DFT results

| Formula | Space group | Method | Incompressibility [GPa] |
|---|---|---|---|
| ordered Ga0.5Al0.5As0.25Sb0.75 | P3m1, No. 156 | HSE06 | 58 |
| KLuTe2 | R-3m | PET-OMAD-S+D3(BJ) (machine-learned potential) | 36 |
| ordered In0.6Al0.4P0.4As0.6 | R3m, No. 160 | B3LYP | 61 |
| ordered KIn0.5Ga0.5H2 | Amm2, No. 38 | PBEsol0 | 19 |
| LuRu2Ga2B | P4/mmm, No. 123 | PBEsol | 169 |
| BeCd2HgTe4 | I-42m | PBEsol | 45 |
| Cu2SiS2Te | Imm2 | PET-OMat-S+D3(BJ) (machine-learned potential) | 78 |
| Ti6GaAs2 | P-62m, No. 189 | PBEsol | 144 |